First-principles data

[PBEsol+DMFT] Cu2NiCo(11-20) surface (space group R3m, No. 160), t_film = 3.7 Å: largest lasting moment of a d shell in the paramagnet = 1.514 μB, largest instantaneous moment of a d shell = 1.830 μB, mass enhancement of the quasiparticles = 3.927
[r²SCAN] Al2BP3 (space group Imm2, No. 44): volume = 17.3 Å³ per atom
[HSE06] ZnNi4(101) surface (space group I4/m, No. 87), t_film = 8.9 Å: density of states within about 0.2 eV of the Fermi level = 0.245 states/eV per atom, spin polarisation near the Fermi level = 10.37 %, largest spin moment on one atom = 0.945 μB
[r2SCAN+rVV10] IrSF (space group R3m, No. 160), Sb-for-S substitution, substituted fraction x = 1/16: substitution energy = 1.77 eV
[r²SCAN] ZnHgSeTe(11-20) surface (space group P3m1, No. 156), t_film = 4.3 Å: ionization potential = 5.77 eV
[v2-sregTM] VHf2C3(10-10) surface (space group P-3m1, No. 164), t_film = 8.2 Å: work function = 3.43 eV
[PBEsol] CoNbP(10-10) surface (space group P-62m, No. 189), t_film = 15.6 Å: surface energy = 2.90 J/m²
[HSE06] TiCrAlC (space group P-6m2), neutral Al-on-Cr antisite, 32-atom cell: density of states within about 0.4 eV of the Fermi level = 0.236 states/eV per atom, spin polarisation near the Fermi level = -4.33 %, net spin moment of the cell = 12 μB, largest spin moment on one atom = 2.050 μB
[r²SCAN] BaSrBiAt (space group R3m), K substituting for Sr, 1 in 7: net spin moment of the cell = 1 μB, largest spin moment on one atom = 0.156 μB
[r²SCAN] WNaCs2F6 (space group Fm-3m, No. 225), neutral F vacancy, vs. pure elements, 30 atoms/cell: defect formation energy = 5.61 eV
[HSE12s] Au2Zr, (100) film, roughly 7 angstroms thick: work function = 4.04 eV
[HSE06] SnGeSe2, neutral Ge vacancy (site 1 of 2) in a sheet, 32-atom supercell (remark: doubtful: the k-mesh, or the interpolation on it, may be too coarse): electron affinity = 4.59 eV